When single-layer WS2 supported on TaC(100) is calculated with r2SCAN+rVV10, the ideal work of separation (unrelaxed) is 0.683 J m⁻², the height of the monolayer above the substrate surface is 2.995 Å, the work function Φ of the contact is 3.638 eV and the vacuum level with the sheet relative to that without it is 0.433 eV.